With hybrid DFT (HSE06), we obtain for substitutional Br (Br<sub>Si</sub>) in c-Si (charge state +1) (remark: rough, as its electronic state depends on the k-points) a separation between the bromine atom and each of its 4 nearest silicon atoms of 2.70 Å and a force constant k of the Br–Si stretch (4 nearest Si atoms) of -0.1 eV/Å².